We ran DFT-r2SCAN on the (1 0 0) FeNi₂ surface (I4/mmm) (6.3 Å film) and found that its net magnetic moment is 1.5 μB/atom. When the (1 1 0) CoTi surface (Pm-3m) (12.5 Å film) is calculated with DFT-PBEsol (remark: doubtful), the net magnetic moment is 0.1 μB/atom. When the (0 1 0) RhCo₄ surface (Immm) (5.2 Å film) is calculated with DFT-PBEsol, the net magnetic moment is 1.6 μB/atom. When ThCr2Si2-type BaCo2As2 (I4/mmm) is calculated with DFT-PBE, the net magnetic moment is 0.2 μB/atom. When the (1 1 0) rock salt europous oxide surface (3.5 Å film) is calculated with DFT-r2SCAN, the net magnetic moment is 3.5 μB/atom. When the (0 0 1) TiAu₂ surface (I4/mmm) (12.7 Å film) is calculated with DFT-r2SCAN, the net magnetic moment is 0.3 μB/atom. When the (1 1 0) L10 NiFe surface (P4/mmm) (5.3 Å film) is calculated with RPBE, the net magnetic moment is 1.8 μB/atom. We ran AM05 on the (10-10) iron palladium surface (R-3m) (6.3 Å film) and found that its net magnetic moment is 1.7 μB/atom. When the (1 1 1) β-cobalt metal surface (12.0 Å film) is calculated with PW91, the net magnetic moment is 1.6 μB/atom. We ran RPBE on the (1 1 1) iron disilicide surface (Fm-3m) (9.3 Å film) (remark: doubtful) and found that its net magnetic moment is 0.0 μB/atom. When the (0 1 0) FeNiB surface (Ima2) (5.0 Å film) is calculated with DFT-PBEsol, the net magnetic moment is 0.9 μB/atom. When the (1 1 0) CoMn surface (Pm-3m) (6.0 Å film) is calculated with DFT-PBE, the net magnetic moment is 2.0 μB/atom. When the (1 0 0) Co₂Cu surface (C2/m) (9.0 Å film) is calculated with DFT-PBEsol, the net magnetic moment is 1.1 μB/atom. We ran DFT-PBE on the (0001) surface of TiOF (R-3m) (5.8 Å film) and found that its net magnetic moment is 0.3 μB/atom. We ran DFT-PBEsol on the (1 1 1) Cu3Au-type PtNi₃ surface (10.6 Å film) and found that its net magnetic moment is 0.7 μB/atom. We ran PW91 on the (0 0 1) FeNi₄ surface (Immm) (6.1 Å film) and found that its net magnetic moment is 1.0 μB/atom. When CrTaSe₄ (Pmn2₁) is calculated with MS2, the net magnetic moment is 0.5 μB/atom. When manganese selenophosphate (C2/m) is calculated with r²SCAN+rVV10 (remark: not the ground state), the net magnetic moment is 1.0 μB/atom. In experiments on Fe (Im-3m), the saturation moment per atom is 2.22 μB (from saturation magnetisation). We ran WC on bcc elemental iron (Im-3m) and found that its net magnetic moment is 2.1 μB/atom. We ran DFT-PBEsol on the (0 0 1) B1 manganous oxide surface (17.4 Å film) (remark: not the ground state) and found that its net magnetic moment is 2.3 μB/atom. We ran DFT-PBE on Co₃Ag₃Cu₃In₂Pd (P3m1) and found that its net magnetic moment is 0.4 μB/atom. We ran DFT (LDA) on a 2D slab of CrPtSe₄ and found that its net magnetic moment is 0.4 μB/atom. When a 2D slab of CdI2-type iron diiodide (2 layers) is calculated with DFT (LDA), the net magnetic moment is 1.3 μB/atom. When the (100) surface of FeCoNi (C2/m) (17.8 Å film) is calculated with DFT (LDA) (remark: doubtful), the net magnetic moment is 1.2 μB/atom. When RuCoSi₂ (P2₁) is calculated with DFT-PBE, the net magnetic moment is 0.2 μB/atom. When a 2D slab of VSn₂PtS₈ (P2) (2 layers) is calculated with PBE+D3(BJ), the net magnetic moment is 0.1 μB/atom. When VSnO4 (Cmmm) is calculated with r²SCAN+rVV10, the net magnetic moment is 0.2 μB/atom. We ran DFT (LDA) on the (1 1 0) L21 Co₂MnSi surface (3.9 Å film) and found that its net magnetic moment is 1.0 μB/atom. When the (11-20) manganese bismuthide surface (P6₃/mmc) (8.4 Å film) is calculated with DFT-PBEsol, the net magnetic moment is 1.8 μB/atom. When the (11-20) surface of AgCrS2 (R3m) (6.9 Å film) is calculated with DFT-PBEsol, the net magnetic moment is 0.8 μB/atom. We ran SCAN on Co₃Pt₂Cu₃Al₈ (Pmm2) and found that its net magnetic moment is 0.1 μB/atom. We ran DFT-PBE on CoAg (P-6m2) and found that its net magnetic moment is 0.8 μB/atom.